Calculated properties

compound; space group; case; theory; IP [eV]
CuHf₂N₅Sc₂; R-3m, No. 166; (0001)-oriented surface; r2SCAN; 4.62
ordered Ge₀.₇₅Si₀.₂₅O₂; C2/m, No. 12; (20-1)-oriented surface; r2SCAN; 8.18
Rb2Cu2TeS; P21/m; (100) surface; r2SCAN; 3.48
AcNbO₄; P2/c, No. 13; (010)-oriented surface; r2SCAN+rVV10; 6.72
KNiVO4; R-3; (0001) surface; r2SCAN+U; 4.56
O₅SiSrTi; P2₁/c, No. 14; (001)-oriented surface; r2SCAN; 6.62
GeO₈Rh₄; F-43m, No. 216; (100)-oriented surface; r2SCAN; 4.69
CaGe₂O₅; P-1, No. 2; (110)-oriented surface; r2SCAN; 6.89
NNaSSi; Pca2₁, No. 29; (010)-oriented surface; r2SCAN; 4.41
SnICl; Pca21; (010) surface; r2SCAN+rVV10; 6.62
tetragonal FTl; P4/nmm, No. 129; (001)-oriented surface; r2SCAN; 5.39
LuIn3O6; Ia-3; (111) surface; r2SCAN; 6.22